HSE06 gives an O vacancy with added F near the interface of amorphous HfO2 on amorphous SiO2 (0.3 Å into the amorphous HfO2 from interface 1) (remark: one site in one model; a lower structure may be missing; not checked against measurements) a binding energy (positive if bound) relative to interstitial F 4.8 Å into the amorphous SiO2 (Fermi level at the VBM of amorphous HfO2) of 3.50 eV.